crystal & space group & system & theory & remark & result \\
\hline
Zr15Pb6N10 & P-3m1 & (0001) slab & r²SCAN & on (0001), next to Pb & r2SCAN H2O* dissociation barrier 2.13 eV; r2SCAN H2O(g) dissociative chemisorption barrier 2.03 eV; dissociative chemisorption energy of H2O with fragments on neighbouring sites at the r²SCAN level 1.78 eV; TS energy for H2O bond scission calculated with the r2SCAN meta-GGA 2.03 eV \\
NiK2C2 & P-3m1 & (10-10) slab & the study of adsorption in HSE06 (starting from r2SCAN+rVV10's structures) & - & E_ads(H) from HSE06 -0.12 eV \\